crystal & space group & theory & directional harmonic mean hole mass ⟨1/m_h*⟩⁻¹ [m₀] & highest phonon frequency at q = 0 for the cell used in the calculation [cm⁻¹] & energy relative to the composition-weighted average of Lu2C3N6 and In2C3N6 in their R32 forms [meV atom⁻¹] \\
\hline
LuInC3N6 & No. 146 & r2SCAN & 1.474 & 2099 & 0.373 \\